DFT results

Within WC, full-Heusler Co2FeIn (remark: doubtful) is found to have a density of states within about 0.2 eV of the Fermi energy of 0.321 states/eV per atom and a spin polarization near the Fermi level of 31.15 %.
InLa4Pb4Sn (P4/m) was studied in AM05, where its density of states within about 0.2 eV of the Fermi energy equals 0.522 states/eV per atom.
Within r²SCAN+rVV10, GeSb2Se2Te2 (R-3m) (ε_biax = +3% in the (0001) plane) is found to have a density of states within about 0.2 eV of the Fermi energy of 0.194 states/eV per atom.
Within DFT-PBE, AlNTi2 MAX phase is found to have a density of states within about 0.2 eV of the Fermi energy of 0.468 states/eV per atom.
AgHfTi (I4mm) was studied in revPBE, where its density of states within about 0.2 eV of the Fermi energy equals 0.491 states/eV per atom and its ⟨vF⟩ equals 4.062 10⁵ m/s.
BiLiPdRh (F-43m) was studied in PW91, where its density of states within about 0.2 eV of the Fermi energy equals 0.724 states/eV per atom and its ⟨vF⟩ equals 4.204 10⁵ m/s.
Within DFT-PBEsol, ordered Cr2Ga0.5Al0.5B2 (Cmmm) is found to have a density of states within about 0.2 eV of the Fermi energy of 0.557 states/eV per atom.
ReSSe (R3m) was studied in SCAN, where its density of states within about 0.2 eV of the Fermi energy equals 0.633 states/eV per atom and its ⟨vF⟩ equals 3.842 10⁵ m/s.
Within SCAN, CuO2Sc (P4/mmm) is found to have a density of states within about 0.2 eV of the Fermi energy of 0.293 states/eV per atom and a ⟨vF⟩ of 5.295 10⁵ m/s.
ErNbO4 (I-4m2) was studied in DFT-PBEsol, where its density of states within about 0.2 eV of the Fermi energy equals 1.069 states/eV per atom, its spin polarization near the Fermi level equals -100 % and its max. atomic spin moment ms equals 2.858 μ_B.
Within DFT-PBEsol, Co7Ir3 (P3m1) (P = 2.5 GPa) (remark: doubtful: the run may have ended in a false, metastable or unconverged electronic or spin state) is found to have a density of states within about 0.2 eV of the Fermi energy of 1.109 states/eV per atom, a spin polarization near the Fermi level of -16.61 % and a max. atomic spin moment ms of 1.743 μ_B.
Within PW91, MoTa2W2 (I4mm) is found to have a density of states within about 0.2 eV of the Fermi energy of 0.518 states/eV per atom.
Co3Fe2Ni3 (Fmmm) was studied in DFT-r2SCAN, where its density of states within about 0.2 eV of the Fermi energy equals 0.646 states/eV per atom, its spin polarization near the Fermi level equals -63.40 % and its max. atomic spin moment ms equals 3.023 μ_B.
Ni5Pd3 (Pm) (ε_biax = -2.4% in the (001) plane) was studied in DFT-PBEsol, where its density of states within about 0.2 eV of the Fermi energy equals 1.842 states/eV per atom, its spin polarization near the Fermi level equals -76.52 %, its max. atomic spin moment ms equals 0.782 μ_B, its energy relative to the unstrained structure equals 16.46 meV atom⁻¹ and its average in-plane stress (tensile positive) equals -9.958 GPa.
TiTaSi2 (Immm) was studied in DFT-PBE, where its density of states within about 0.2 eV of the Fermi energy equals 0.477 states/eV per atom and its ⟨vF⟩ equals 5.530 10⁵ m/s.
Within DFT-PBEsol, Mn2S3Zn (Immm) (uniaxial strain ∥ [001]: +1.5%) (remark: not the ground state) is found to have a density of states within about 0.2 eV of the Fermi energy of 0.533 states/eV per atom, a spin polarization near the Fermi level of -17.73 %, a max. atomic spin moment ms of 3.789 μ_B, an energy relative to the unstrained structure of 1.129 meV atom⁻¹ and a tension-positive uniaxial stress of 1.551 GPa.